DFT results

When double perovskite Cs2AgInF6 (space group Fm-3m) is calculated with r2SCAN+rVV10, the formation energy is -2.68 eV/atom. When the Eu-Tl compound EuTl3 (space group P6_3/mmc) is calculated with DFT (r2SCAN), the formation energy is -0.33 eV/atom. When Co10Ge3O16 (space group R-3m) is calculated with r2SCAN+U, the formation energy is -1.50 eV/atom. When double perovskite Sr2ZnTeO6 (space group I4/m) is calculated with DFT (r2SCAN), the formation energy is -2.25 eV/atom. When Sc4Ni3Si (scandium nickel silicide) (space group Pmm2) is calculated with DFT (r2SCAN), the formation energy is -0.55 eV/atom. We ran DFT (r2SCAN) on Nb4Fe4Si7 (space group I4/mmm) and found that its formation energy is -0.53 eV/atom. We ran DFT (r2SCAN) on ZnCN2 (space group I-42d) and found that its formation energy is -0.15 eV/atom. When the Rb-Au-Bi compound Rb12Au5Bi (space group Immm) is calculated with DFT (r2SCAN), the formation energy is -0.26 eV/atom. We ran r2SCAN+U on K2VO3 (potassium vanadium oxide) (space group Cmcm) and found that its formation energy is -2.29 eV/atom. When La6OsO12 (lanthanum osmium oxide) (space group R-3) is calculated with DFT (r2SCAN), the formation energy is -3.21 eV/atom. When AgPd2Se3 (space group P-3m1) is calculated with r2SCAN+rVV10, the formation energy is -0.31 eV/atom. When BaSr2(PO4)2 (space group R-3m) is calculated with hybrid DFT (HSE06), the formation energy is -3.00 eV/atom. When Zr8Bi (space group Cmcm) is calculated with DFT (r2SCAN), the formation energy is -0.05 eV/atom. We ran r2SCAN+rVV10 on Cs2TlYBr6 (cesium thallium yttrium bromide) (space group Fm-3m) and found that its formation energy is -1.88 eV/atom. When BaSrInSbO6 (space group F-43m) is calculated with DFT (r2SCAN), the formation energy is -2.39 eV/atom. We ran r2SCAN+rVV10 on ordered Pd2Sn0.5Si0.5 (space group Pmc2_1) and found that its formation energy is -0.59 eV/atom.